First-principles data

Compound	Symmetry	System	Functional	Remark	Result	measured
rock-salt PbSe	Fm-3m	-	r2SCAN+rVV10	-	magnetic moment 0.00 μB/atom	-
Ge1 Hf3 O8	I-42m	-	HSE06	-	computed least direct gap 6.57 eV; computed band gap with spin-orbit coupling 6.36 eV; density 9.44 g/cm³; energy above competing phases 16 meV/atom	-
AgHg2AlSe4 (silver mercury aluminum selenide)	I-42m	-	r2SCAN	-	electronic permittivity by r2SCAN 8.96	-
In5As3S3	Pmm2	-	r2SCAN	-	density 4.72 g/cm³; energy above competing phases 43 meV/atom; cohesive energy 3.20 eV/atom	-
Ta-Ru compound Ta2Ru	I4/mmm	-	r2SCAN, from the optical spectrum	-	plasma energy of the free electrons 5.73 eV	-
HfSb (hafnium antimonide)	Cmcm	-	Meep, on r2SCAN	-	wire-grid extinction ratio at 365 nm 33.6 dB; wire-grid transmittance at 365 nm 64 %	-
LiGaGe2Se6	Cc	-	HSEsol	-	computed band gap 2.33 eV	LiGaGe2Se6 (Fdd2): band gap 2.64 eV
BaPdS2	Cmcm	-	r2SCAN, from the elastic constants	-	longitudinal sound speed of a polycrystal 3.77 km/s; shear sound speed of a polycrystal 1.96 km/s; Debye temperature from the elastic constants 217 K	-
Fe4Ni5Zn	P4/mmm	-	r2SCAN	-	shear modulus 82 GPa; Young's modulus 215 GPa	-
Ba3Nb5O15 (barium niobium oxide)	P4/mbm	-	r2SCAN	-	volume 13.8 Å³/atom	-
BaLu2O4	Cmcm	-	HSE06	-	lattice thermal conductivity in its best direction at 300 K by the Boltzmann equation in HSE06 9.27 W/(m K)	-
Ca3Ga2O6	R-3m	(10-11) surface	r2SCAN+rVV10	perhaps lowered by a distortion	surface energy 1.26 J/m2	-